Calculated properties

Al6 Hf1 V1 in P4/mmm, no. 123; PBEsol; E_form: -0.33 eV atom⁻¹
BaCa3Se4 in P63/mmc; r2SCAN; E_form: -2.30 eV atom⁻¹
Ba1 Cu4 Sb4 Sr3 in C2/m, no. 12; MS-B86bl (remark: doubtful: it includes the strain energy of another functional's geometry); E_form: -0.71 eV atom⁻¹
Ba2 Bi1 La1 O6 in Fm-3m, no. 225; PBEsol+D3(BJ) (remark: doubtful: it includes the strain energy of another functional's geometry); E_form: -2.48 eV atom⁻¹
As2SSe2 in C2/m; vdW-DF2; E_form: -0.13 eV atom⁻¹
Au6 Mg1 Pd1 in I4/mmm, no. 139; PET-OMat-S (machine-learned potential); E_form: -0.27 eV atom⁻¹
N1 Ti2 Zn1 in R-3m, no. 166; optB88-vdW; E_form: -1.15 eV atom⁻¹
Sc3 Zn1 in I4/mmm, no. 139; r2SCAN; E_form: -0.06 eV atom⁻¹
Au1 In5 Sc1 in P4/mmm, no. 123; HSE06; E_form: -0.25 eV atom⁻¹
Al1 In1 La1 Sr1 in P4mm, no. 99; HSE06; E_form: -0.40 eV atom⁻¹
Cu3 Ir4 Sn2 in P-3m1, no. 164; r2SCAN+SOC; E_form: 0.07 eV atom⁻¹
As3 Bi2 Ga3 In2 in R3m, no. 160; r2SCAN+SOC; E_form: -0.18 eV atom⁻¹
Mg2 S1 Se4 Te1 Zn4 in Cm, no. 8; HSE06; E_form: -0.97 eV atom⁻¹
S1 Se1 Zr1 in P-3m1, no. 164; vdW-DF3-opt2; E_form: -1.56 eV atom⁻¹
Ca2TaNO3 in Cmcm; SevenNet-0 (machine-learned potential); E_form: -2.58 eV atom⁻¹
potassium bismuth sulfide (KBiS2) in P-3m1, no. 164; SCAN; E_form: -0.88 eV atom⁻¹
As2 Ga3 In3 Sb4 in P3m1, no. 156; PET-MAD-S 1.6+D3(BJ) (machine-learned potential); E_form: -0.21 eV atom⁻¹
H4 La4 S2 Se1 Te1 in C2/m, no. 12; SCAN (remark: doubtful: it includes the strain energy of another functional's geometry); E_form: -1.71 eV atom⁻¹
As1 Ba1 Mn2 Sb1 in I4mm, no. 107; PET-OMat-S (machine-learned potential) (remark: not the ground state); E_form: -0.41 eV atom⁻¹
S6 Ta1 Ti1 V1 in P3m1, no. 156; BEEF-vdW (remark: doubtful: it relaxed to a cell whose proportions differ from the given one's by over 8%); E_form: -1.10 eV atom⁻¹
Hf1 N3 Ti1 Zr1 in P-3m1, no. 164; PET-OMAD-S (machine-learned potential); E_form: -1.94 eV atom⁻¹
K2MgC2O6 in R-3m; TPSS (remark: doubtful: it includes the strain energy of another functional's geometry); E_form: -1.90 eV atom⁻¹
RbAg2CuS2 in I4/mmm; optB88-vdW; E_form: -0.46 eV atom⁻¹
Cd5SSe4 in I-4; PET-OMat-S (machine-learned potential); E_form: -0.63 eV atom⁻¹
Cu2 S3 Se1 Si1 Sr1 in P1, no. 1; HSE06; E_form: -1.01 eV atom⁻¹
YRhBC in P4/nmm; vdW-DF-cx (remark: doubtful: it includes the strain energy of another functional's geometry); E_form: -0.61 eV atom⁻¹
Al2 As3 Ga2 P1 in Cm, no. 8; r2SCAN+D3(BJ); E_form: -0.54 eV atom⁻¹
Ta2CSi in Pmn21; MACE-MPA-0 (machine-learned potential); E_form: -0.34 eV atom⁻¹
Co1 Ti2 in I4/mcm, no. 140; TPSS (remark: doubtful: it includes the strain energy of another functional's geometry); E_form: -0.25 eV atom⁻¹
Ti3Ir2In3 in P-62m; mBEEF (remark: doubtful: it includes the strain energy of another functional's geometry); E_form: -0.61 eV atom⁻¹
As1 La4 P3 Zn4 in Imm2, no. 44; HSE06; E_form: -0.98 eV atom⁻¹
Ag2 Pd2 Zn1 in I4/mmm, no. 139; HSE06; E_form: -0.40 eV atom⁻¹